compound, space group, system, theory, calculated VBM–CBM gap [eV], experimental value
TiNiCu, #107, "(1 1 0) surface, 8.9 Å thick layer", DFT (PBE), 0.00, -
beta-Ga2O3, C2/m, -, DFT-LDA, 1.86, band gap 4.9 eV (monoclinic)